Within HSE, Zr5Co (space group P4/mmm) is found to have a lowest optical phonon at the zone centre (negative if imaginary) of 65.08 cm⁻¹.